- BiCoO$_3$ [R3c], +2% biaxial strain parallel to (0001): MACE-MPA-0 (machine-learned potential) (remark: doubtful: it relaxed to a cell whose proportions differ from the given one's by over 8%) energy relative to the unstrained cell 6.309 meV/atom, mean in-plane stress, positive in tension 3.972 GPa
- Rb$_5$Cl$_3$Br$_2$ [Immm], (001) biaxial strain, ε$_∥$ = +1%, ε$_⊥$ = 0: DFT-PBEsol energy relative to the unstrained cell 0.309 meV/atom, mean in-plane stress, positive in tension 0.343 GPa
- rhombohedral BaTiO$_3$ [R3m], uniaxial ε_[1$\bar{1}$00] = -3.6%, ε$_⊥$ = 0: rigid-ion Morse (force field) (remark: doubtful) energy relative to the unstrained cell 17.37 meV/atom, uniaxial stress, positive in tension -12.51 GPa
- NaLiS$_2$ [P6$_3$/mmc], +1.5% biaxial strain parallel to (0001): SevenNet-l3i5+D3(BJ) (machine-learned potential) energy relative to the unstrained cell 1.923 meV/atom, mean in-plane stress, positive in tension 1.093 GPa